Simulation summary

formula  space group  case  method  remark  result  experiment
ordered Hg0.25Cd0.75S0.75Se0.25  P3m1  neutral antisite S on the Hg sublattice, 32 atoms/cell  DFT (PBEsol)  -  calculated width of the largest electronic gap close to E_F 0.548 eV; calculated occupied-unoccupied gap 0.548 eV  -
GeTiO3  R-3  2D sheet, 2-layer stack  HSE06 hybrid DFT  -  calculated smallest direct gap 2.706 eV  -
ZrSSe  P-3m1  2D sheet, 3-layer stack  PBE+D3(BJ)  -  EA 5.28 eV  -
magnesium stannide  P-62m  (10-10)-oriented surface, 19.4 Å thick  AM05  -  calculated bandgap 0.00 eV  bulk Mg2Sn (antifluorite, Fm-3m): band gap 0.35 eV (0 K)
D011 nickel trialuminide  -  (010)-oriented surface, 7.3 Å thick  DFT (PBEsol)  -  E_surf 1.74 J m-2  -
GaAl4Sb5  Imm2  (100) surface, 8.7 Å film  SCAN  doubtful: it includes the strain energy of another functional's geometry  E_surf 0.66 J m-2  -
Ru2PtNi  P3m1  (11-20)-oriented surface, 4.0 Å thick  DFT-LDA  -  density of states within about 0.2 eV of the Fermi energy 1.816 states/eV per atom; spin polarization near E_F -8.69 %; maximum site-projected spin moment 0.326 μB  -
ordered Hf0.75Zr0.25O2  Pmm2  neutral O self-interstitial, 24 atoms per supercell, pure elements as reference  MACE-MPA-0 (machine-learned potential)  -  E_f 2.10 eV  -